With r²SCAN+rVV10, we obtain for triclinic PtGe5As2 (space group P-1) a net spin moment of 0.00 μ_B/atom.
Calculations on the (0001) surface of LiTbSe2 (space group R-3m) with DFT-r2SCAN yield a surface formation energy of 0.31 J/m².
Calculations on monoclinic NaAg3Ti2O6 (sodium silver titanium oxide) (space group C2/m) with DFT-HSE06 yield a calculated band-gap energy of 2.66 eV.
With DFT-r2SCAN, we obtain for the (21-30) surface of Ti3O (space group P6222) a surface formation energy of 2.25 J/m².
Calculations on MgWN2 (space group R3m) with DFT-r2SCAN yield a modulus of elasticity in shear of 202 GPa and a modulus of elasticity of 486 GPa.
Calculations on Cd31MoTe24Se8 (space group Cmm2) with r²SCAN+rVV10 yield a cell volume per atom of 32.8 Å³/atom.
With DFT-r2SCAN, we obtain for Sc2Mn3Ge (space group Ama2) a cell volume per atom of 16.8 Å³/atom.
Calculations on orthorhombic V6SiC4 (space group Cmcm) with DFT-r2SCAN yield a D_calc of 5.67 g cm⁻³, an energy above the lowest-energy combination of other phases of 44 meV/atom, a cohesive energy per atom of 6.35 eV atom⁻¹ and a Fermi-level density of states of 0.51 per eV per atom.